At the PBE0-D3(BJ)//ωB97X-D3(BJ) level, the gas-phase dissociation SnCl(OMe) → Sn(OMe) + Cl (remark: not checked against measurements) shows a bond strength (BDE, 0 K) of 4.16 eV.
According to transition-state theory on rev-vdW-DF2//r²SCAN+rVV10, the reaction Mo(cht)(CO)3 → Mo(cht)(CO)2* + CO (Mo(cht)(CO)3 = tricarbonyl(cycloheptatriene)molybdenum) on TiN(111) with a full monolayer of O at the next-layer N lattice sites and 1/3 ML H bonded to O (0.93 nm² cell, gas at 10 Pa) (remark: this method missed its lab check on sticking probabilities; a higher saddle may lie on the way) has an Arrhenius Ea of the reaction from the adsorbed state at 250 °C of 1.67 eV, a decadic logarithm of the rate coefficient in s⁻¹ for reaction out of the adsorbed state at 250 °C of -3.3, a log10(k_−1/s⁻¹) for the reverse step at 250 °C of 8.2 and a decadic logarithm of the reaction probability per incident molecule at 250 °C of -14.7.
At the rev-vdW-DF2 on r²SCAN+rVV10 geometries level, the reaction Si-N + H2O → Si-OH + H-N of one molecule with one Si-N bond in Si-rich hydrogenated amorphous silicon nitride (a-SiN:H, 13 at.% H, Si52N56H16 supercell) (at one 1.73 Å bond picked as typical, with the attacked Si bonded to 1 H, 2 N and 1 Si, and the leaving N to 3 Si at angles of 108° and 127° to the bond) (remark: the same calculation in r2SCAN+rVV10 missed its lab check on reaction energies; the glass is a bond-switching model; the attacked bond doesn't fully break) shows an overall reaction energy from the free gas molecule and guest-free glass to the product (negative if downhill) of 0.49 eV.
According to r²SCAN+rVV10//rev-vdW-DF2, adsorbed CH3C on the (111) surface of nickel (0.85 nm² cell) (remark: not checked against measurements; a forced packing, past saturation) has an average formation energy per adsorbate at a coverage of 11.8 nm⁻², relative to gas-phase CH4 and H2 of 2.45 eV and an average formation energy per adsorbate at a coverage of 13.0 nm⁻², relative to gas-phase CH4 and H2 of 3.02 eV.